When $\mathrm{P_{Sb}}$ in SnSbTe$_{3}$ [P2$_{1}$/m] (1 in 8) is calculated with rVV10, the substitutional energy is 0.7 eV.

We ran DFT-r2SCAN on $\mathrm{Ba_{Sr}}$ in GaSrSi [I4$_{1}$md] (1 in 10) and found that its substitutional energy is 0.3 eV.

We ran DFT-PBEsol on Ge substituting for Sb (site 3 of 3) in Ga2AlAsSb2 [P2] (1 in 8) and found that its substitutional energy is 0.5 eV.

When $\mathrm{S_{N}}$ in Hf$_{4}$BN$_{2}$ [Cmcm] (1 in 12) is calculated with BEEF-vdW (remark: doubtful: it includes the strain energy of another functional's geometry), the substitutional energy is 1.8 eV.

We ran DFT-PBEsol on $\mathrm{N_{O}}$ (site 5 of 6) in TiHf$_{3}$Sr$_{4}$O$_{12}$ [P-1] (1 in 24) and found that its substitutional energy is 5.6 eV.

We ran DFT-HSE06 on $\mathrm{Te_{Cl}}$ (site 1 of 2) in YNa$_{2}$KCl$_{6}$ [R3] (1 in 18) and found that its substitutional energy is 3.3 eV.

We ran DFT-HSE06 on $\mathrm{W_{Si}}$ in Co$_{3}$Si [P6$_{3}$/mmc] (1 in 6) and found that its substitutional energy is 1.9 eV.

When $\mathrm{Ga_{Sn}}$ (site 2 of 3) in ordered Sn$_{0.3}$Ge$_{0.4}$Si$_{0.3}$ [Imm2] (1 in 9) is calculated with DFT-PBEsol, the substitutional energy is -0.1 eV.

When $\mathrm{Cd_{Y}}$ in yttrium hexaboride [Pm-3m] (1 in 8) is calculated with DFT-r2SCAN, the substitutional energy is 4.7 eV.

When $\mathrm{Ba_{Nb}}$ in niobium tetratelluride [C2/c] (1 in 6) is calculated with DFT-r2SCAN (remark: doubtful: it includes the strain energy of another functional's geometry), the substitutional energy is -0.6 eV.

When $\mathrm{Pb_{Sn}}$ in SnHf$_{2}$S$_{3}$Se$_{3}$ [P3m1] (1 in 4) is calculated with MACE-MPA-0+D3(BJ) (machine-learned potential), the substitutional energy is 1.4 eV.

We ran DFT-HSE06 on $\mathrm{Te_{Se}}$ (site 2 of 3) in Sn$_{3}$HfS$_{5}$Se$_{3}$ [Cm] (1 in 6) and found that its substitutional energy is 0.5 eV.

When $\mathrm{Bi_{Ti}}$ in TiHfSe$_{3}$Te [P2$_{1}$/m] (1 in 4) is calculated with rVV10, the substitutional energy is 2.7 eV.

We ran BEEF-vdW on $\mathrm{Zn_{Cu}}$ in Cu$_{2}$LuO$_{4}$ [I4$_{1}$/a] (1 in 8) (remark: doubtful: it includes the strain energy of another functional's geometry) and found that its substitutional energy is -1.2 eV.

We ran DFT-HSE06 on $\mathrm{Pd_{Co}}$ in dicobalt boride [I4/mcm] (1 in 16) (remark: doubtful: the cells may be in different spin or electronic states, so their differences needn't come from the stated change) and found that its substitutional energy is -0.6 eV.

We ran DFT (LDA) on $\mathrm{Cu_{Zn}}$ in In$_{2}$ZnS$_{2}$Se$_{2}$ [P1] (1 in 5) (remark: doubtful: it includes the strain energy of another functional's geometry) and found that its substitutional energy is 1.6 eV.

We ran DFT-HSE06 on $\mathrm{Li_{Cu}}$ in CuPt$_{7}$ [Fm-3m] (1 in 4) and found that its substitutional energy is -1.4 eV.

When $\mathrm{As_{S}}$ (site 2 of 6) in Cd$_{5}$Pb$_{3}$S$_{6}$Te$_{2}$ [Cm] (1 in 12) is calculated with MACE-MPA-0 (machine-learned potential), the substitutional energy is 1.3 eV.

When $\mathrm{Au_{Ir}}$ in NiCo$_{5}$Ir [I4mm] (1 in 5) is calculated with r²SCAN+rVV10 (remark: doubtful: it includes the strain energy of another functional's geometry), the substitutional energy is 0.6 eV.

We ran r²SCAN+SOC on $\mathrm{Cl_{Br}}$ (site 2 of 2) in CaHBr$_{2}$ [P-1] (1 in 16) (remark: doubtful: it includes the strain energy of another functional's geometry) and found that its substitutional energy is -0.4 eV.

When $\mathrm{Hf_{V}}$ (site 2 of 3) in V$_{5}$Ba$_{5}$O$_{14}$ [P-3m1] (1 in 5) is calculated with DFT-PBEsol (remark: doubtful), the substitutional energy is -1.7 eV.

We ran r²SCAN+rVV10 on $\mathrm{Mg_{Li}}$ in HgLiCsSe$_{2}$ [I-4m2] (1 in 5) and found that its substitutional energy is 0.8 eV.

When $\mathrm{Zn_{In}}$ in InRh$_{3}$ [I4/mmm] (1 in 8) is calculated with DFT-PBEsol, the substitutional energy is 0.1 eV.

We ran DFT-HSE06 on $\mathrm{Mo_{Ga}}$ in chalcopyrite silver gallium selenide [I-42d] (1 in 10) (remark: doubtful: it includes the strain energy of another functional's geometry) and found that its substitutional energy is 2.4 eV.